Simulation summary

| Formula | Case | Functional | Remark | Calculated shift in bandgap energy from the undoped to the doped crystal (host-like band edges) [eV] |
|---|---|---|---|---|
| 2H-stacked MoTe$_{2}$ (P63/mmc) in which vanadium substitutes for 2% of the molybdenum atoms (impurity density 2.6×10²⁰ cm⁻³) | bulk layered compound, periodic impurities in the neutral charge state, lattice vectors from r2SCAN+rVV10 before doping, SOC off | r²SCAN on r²SCAN+rVV10 geometries | the same calculation in HSE06 missed its lab check | -0.024 |
| InAs (F-43m) with Ca on 3.12% of the In sites (5.6×10²⁰ cm⁻³) | periodic array of neutral dopants, at the undoped r2SCAN+rVV10 lattice, no spin-orbit coupling | TASK on r²SCAN geometries | the same calculation in HSE06 missed its lab check | 0.110 |
| heavily Be-doped InAlP$_{2}$ (P-4m2) with 6.25% substitution on the In sublattice (6.8×10²⁰ cm⁻³) | ordered alloy supercell, periodic charge-neutral doping, pristine r2SCAN lattice constants, SOC not included | r2SCAN | the same calculation in HSE06 missed its lab check | 0.018 |
| Zn$_{2}$SnO$_{4}$ (P$_{4122}$) with substitutional F_O on 1.56% of O sites, 7.7×10²⁰ /cm³ | neutral charge state, periodic dopant images, 3 Zn and 1 Sn nearest neighbours, cell held at the pristine r2SCAN lattice, site symmetry 1, SOC neglected | r2SCAN | the same calculation in HSE06 missed its lab check; another form is close in energy, and other methods may prefer it | -0.049 |
| In$_{2}$O$_{3}$ (cubic, Ia-3) with a substitutional S content of 4.8×10²⁰/cm³ (1.04% of O lattice sites) | neutral dopants in a periodic supercell, undoped r2SCAN lattice parameters, without SOC | TASK on r²SCAN geometries | the same calculation in HSE06 missed its lab check; other states lie between the host-like edges | 0.046 |
| R3m γ-InSe with 3.12% Zn_In (Zn concentration 5.3×10²⁰ cm⁻³) | bulk van der Waals crystal, ordered neutral dopants on the site next to 3 Se and 1 In in the layer's lower half along z, lattice fixed at undoped-host r2SCAN+rVV10 values, 3m site, without spin-orbit coupling | TASK on r²SCAN+rVV10 geometries | the same calculation in HSE06 missed its lab check; another form is close in energy, and other methods may prefer it | -0.046 |
| SiGe (F-43m) at 6.25% Cd occupancy of the Ge site (1.5×10²¹ Cd atoms per cm³) | ordered alloy supercell, periodic charge-neutral doping, pristine r2SCAN lattice constants, SOC not included | HSE06 on r²SCAN geometries | this method missed its lab check | -0.396 |
| HfS$_{2}$, P-3m1 phase, with 2.08% of S replaced by N (6.2 × 10^20 cm^-3) | bulk layered compound, periodic impurities in the neutral charge state, lattice vectors from r2SCAN+rVV10 before doping, SOC off | LAK on r²SCAN+rVV10 geometries | the same calculation in HSE06 missed its lab check | 0.089 |
| Se-substituted 4H-SiC (P63mc, 2.78% of Si atoms replaced, dopant density 1.3×10²¹ cm⁻³) | periodic neutral impurity centers of 3m symmetry, pseudo-cubic site with a first shell of 4 C, pristine r2SCAN lattice vectors, non-SOC calculation | r2SCAN | not checked against measurements; another form is close in energy, and other methods may prefer it; other states lie between the host-like edges | -0.052 |
| Fd-3m Ge_(1−x)Ti_x with x = 1.56% (6.8×10²⁰ substitutional Ti atoms per cm³) | periodic neutral impurities, r2SCAN lattice of the undoped host, spin-orbit coupling neglected, conduction band minimum taken at the L point | HSE06 on r²SCAN geometries | this method missed its lab check; other states lie between the host-like edges; the band edge that is followed isn't the host's outermost in this method | 0.217 |
| In$_{2}$O$_{3}$ (cubic, Ia-3) with a substitutional P content of 9.5×10²⁰/cm³ (3.12% of In lattice sites) | periodic supercell, dopant charge state q = 0, site next to 6 O, undoped r2SCAN cell parameters, site point group 2, SOC not included | LAK on r²SCAN geometries | the same calculation in HSE06 missed its lab check | -0.071 |
| 3C-SiC (F-43m) with O on 3.12% of the C sites (1.5×10²¹ cm⁻³) | periodic array of neutral dopants, at the undoped r2SCAN lattice, site symmetry 3m, no spin-orbit coupling | HSE06 on r²SCAN geometries | this method missed its lab check; another form is close in energy, and other methods may prefer it | -0.050 |
| AlAs:Sn (F-43m, N_Sn = 3.4×10²⁰ cm⁻³, 1.56% of Al sites) | neutral dopants in a periodic supercell, undoped r2SCAN lattice parameters, without SOC | r2SCAN | the same calculation in HSE06 missed its lab check; its carriers are neither clearly free nor bound | -0.010 |
| α-Ga$_{2}$O$_{3}$:Hf (R-3c) with Hf_Ga on 6.25% of Ga sites, 2.6×10²¹ cm⁻³ | neutral dopants in a periodic supercell, undoped r2SCAN lattice parameters, without SOC | LAK on r²SCAN geometries | the same calculation in HSE06 missed its lab check | 0.234 |
| α-Ga2O3 (R-3c) with Sn on 3.12% of the Ga sites (1.3×10²¹ cm⁻³) | periodic array of neutral dopants, at the undoped r2SCAN lattice, no spin-orbit coupling | r2SCAN | the same calculation in HSE06 missed its lab check | -0.068 |